Computed values

| compound | symmetry | case | method | density of states within about 0.4 eV of the Fermi level [states/eV per atom] |
|---|---|---|---|---|
| MoN (molybdenum mononitride) | #194 | point defect Sr_Mo (site 1 of 2), substitution level 1/16 | r2SCAN | 0.373 |